Calculated properties

## barium bismuth oxide Ba2Bi2O5 (space group P21/c)
HSE06 with spin-orbit coupling where it matters, at 300 K results
n-type DOS effective mass md* at the HSE06 level: 0.61 m0

## Zn2GeO4 (space group R-3)
HSE06 with spin-orbit coupling where it matters, at 300 K results
n-type DOS effective mass md* at the HSE06 level: 0.33 m0

## PrZrO2N (space group P21/c)
HSE06 with spin-orbit coupling where it matters, at 300 K results
remark: without spin-orbit coupling
n-type DOS effective mass md* at the HSE06 level: 0.79 m0

## lutetium indium oxide LuInO3 (space group Ibca), carriers: electrons
HSE06 with spin-orbit coupling where it matters, at 300 K results
n-type DOS effective mass md* at the HSE06 level: 0.32 m0